DFT results

Calculations on NbPtRhZn in #22 with SOGGA yield a density of states within about 0.4 eV of the Fermi level of 0.457 states/eV per atom. With revTPSS, we obtain for ordered In1.5Al1.5NAs2 in #156 a density of states within about 0.4 eV of the Fermi level of 0.063 states/eV per atom. With r2SCAN, we obtain for Ge2InLa4SnZn4 in #44 a density of states within about 0.4 eV of the Fermi level of 0.658 states/eV per atom. With HSE06, we obtain for LaAgMg4In in P4/mmm a density of states within about 0.4 eV of the Fermi level of 0.414 states/eV per atom and a highest zone-centre vibration of the computed cell of 240.1 cm⁻¹.